CdZn4S2Se3 in R3m; Stillinger-Weber (force field) (remark: without LO-TO splitting); maximum zone-center phonon frequency (no LO-TO splitting): 434 cm-1
Ti$_{15}$In$_{6}$Bi$_{2}$As in Fmmm, orthorhombic; r²SCAN; average distance from As to its 12 nearest neighbors: 2.850 angstrom
CrPd2O6 in C2/m; rVV10; isotropic shear modulus μ (Hill approximation): 37.98 GPa; isotropic Young's modulus in the Voigt–Reuss–Hill (VRH) scheme: 97.79 GPa; maximum atom-resolved spin moment: 1.790 μ_B; ν$_{VRH}$: 0.287
Y2Cu4AlGe3 in P-4m2; vdW-DF; DOS near E$_{F}$ (about ±0.4 eV): 0.329 states/eV per atom
VFe$_{2}$Pd$_{6}$(001) surface in Fmmm, orthorhombic, slab thickness = 11.5 Å; GGA-PBEsol (remark: doubtful); DOS near E$_{F}$ (about ±0.2 eV): 0.903 states/eV per atom; spin polarization near the Fermi level: -51.61 %; maximum atom-resolved spin moment: 3.049 μ_B
SrCaAuAl in Amm2, (110) surface, 7.8 Å film; r²SCAN; DOS near E$_{F}$ (about ±0.2 eV): 0.639 states/eV per atom
Sr$_{2}$Ca$_{4}$SeTe$_{5}$ in C2/m, monoclinic; r²SCAN; directionally averaged hole effective mass (harmonic mean): 0.378 m_e; ΔE$_{mix}$ vs. C2/m Sr$_{6}$SeTe$_{5}$ and C2/m Ca$_{6}$SeTe$_{5}$: 9.323 meV/atom
Nb$_{4}$VMo$_{3}$Cr$_{16}$ in P-43m, cubic; MS-PBEl; calculated E$_{g}$: 0.0 eV
Li2InAlSe4 in I-42m, Pb substituting for In, 1 in 4; GGA-PBEsol (remark: doubtful); net spin magnetisation per cell: 0.101 μ_B; maximum atom-resolved spin moment: 0.014 μ_B
NiBi$_{2}$O$_{6}$ in P4$_{2}$/mnm, tetragonal, S substituting for O (next to 1 Ni), site fraction 1/24; HSE; net spin magnetisation per cell: 7.883 μ_B; maximum atom-resolved spin moment: 1.749 μ_B
RhPt$_{5}$In$_{2}$ in Pbam, orthorhombic, Ir substituting for Rh, site fraction 1/4; HSE; DOS near E$_{F}$ (about ±0.4 eV): 0.578 states/eV per atom
SnGe$_{6}$ in R-3m, rhombohedral, neutral vacant Ge site (site 3 of 6), cell size N$_{atoms}$ = 42; AM05; DOS near E$_{F}$ (about ±0.4 eV): 0.178 states/eV per atom
MgSiPAs, (010) film, about 8 Å thick ({110} on the underlying tetragonal axes), with Sb for the outermost As; HSE12; calculated minimum direct energy gap: 1.639 eV
SrPtGa$_{3}$(100) surface in I4mm, tetragonal, slab thickness = 13.1 Å; r²SCAN; specific surface energy: 1.0 J m-2
In2GeGa2Te5 in Cm; HSE; DOS near E$_{F}$ (about ±0.4 eV): 0.276 states/eV per atom
K$_{2}$Cd$_{2}$STe$_{2}$ in C2/m, monoclinic; r²SCAN; a: 14.70 angstrom; cell length b: 4.559 angstrom; c-axis lattice parameter: 8.249 angstrom; crystal density: 4.173 g/cc; average nearest-neighbor distance ⟨d$_{NN}$⟩: 2.791 angstrom; angle β between the conventional lattice vectors a and c: 121.8 deg
ordered Ta$_{1.5}$Nb$_{1.5}$Pt in R32, rhombohedral; PET-OMAD-S (machine-learned potential); isotropic shear modulus μ (Hill approximation): 86.58 GPa; isotropic Young's modulus in the Voigt–Reuss–Hill (VRH) scheme: 228.6 GPa; elastic stiffness c11: 320.6 GPa; elastic stiffness c12: 146.9 GPa; elastic stiffness c13: 167.2 GPa; elastic stiffness c33: 301.4 GPa
NbW$_{3}$Mo$_{2}$(101) surface in P4/mmm, tetragonal, slab thickness = 12.0 Å; rev-vdW-DF2; DOS near E$_{F}$ (about ±0.2 eV): 0.676 states/eV per atom
VNi2Te3 in P21/m; PBEsol+DMFT; maximum long-time d-shell magnetic moment in the paramagnetic phase: 0.316 μ_B; largest instantaneous d-shell magnetic moment: 1.975 μ_B; effective mass enhancement: 1.359
Zr$_{2}$FeIn(110) surface in P4/mmm, tetragonal, slab thickness = 4.4 Å; GGA-PBEsol (remark: doubtful); DOS near E$_{F}$ (about ±0.2 eV): 0.941 states/eV per atom; maximum atom-resolved spin moment: 0.000 μ_B
Ta$_{2}$Nb$_{2}$MoSe$_{10}$ in R3m, rhombohedral, neutral vacant Ta site (site 2 of 2), 45-site supercell, all Δμ = 0 relative to the elemental phases; PET-OMat-S (machine-learned potential) (remark: doubtful: it includes the strain energy of another functional's geometry); formation energy: 4.2 eV
Cs4HF2Br in Pmmm; rMS-RPBEl (remark: doubtful); average electron effective mass: 0.61 m_e
ScNi$_{2}$Al$_{3}$ in P6$_{3}$/mmc, hexagonal, neutral antisite Al on the Ni sublattice, 48-site supercell, all Δμ = 0 relative to the elemental phases; LDA (remark: doubtful: it includes the strain energy of another functional's geometry); formation energy: 0.8 eV
LaY$_{3}$In$_{2}$(110) surface in Pmc2$_{1}$, orthorhombic, slab thickness = 9.3 Å; BEEF-vdW; electron work function: 3.6 eV